IrAl in Pm-3m, F trapped at a vacancy of Ir, F next to 6 Al by r2SCAN (remark: the real crystal is probably full of vacancies, unlike this ideal one) => nearest F–Al separation 2.02 Å, F–vacancy distance (vacancy on the nearest ideal Ir site) 0.49 Å
Al in Fm-3m, interstitial F, most stable site, F next to 4 Al by r2SCAN => nearest F–Al separation 2.01 Å, separation of the fluorine atom from the closest ideal F-neighboring aluminum lattice site 1.72 Å
TiAl3 in I4/mmm, interstitial F, most stable site, F next to 2 Al and 1 Ti by r2SCAN => nearest F–Al separation 1.81 Å, nearest F–Ti separation 2.07 Å, separation of the fluorine atom from the closest ideal F-neighboring aluminum lattice site 1.47 Å
interstitial F at the Σ7 (321)[-111] symmetric tilt grain boundary in CsCl-type NiAl, solute coverage of 1.09 nm⁻² by r2SCAN => shortest F-Al contact 1.83 Å, shortest F-Ni contact 2.20 Å, net Bader charge of the F solute atom -1.01 e, normal expansion relative to the clean grain boundary 0.12 Å